Simulation summary

Cu, (110) film, about 9 Å thick; LDA; DOS within ~0.2 eV of E_F: 0.283 states/eV per atom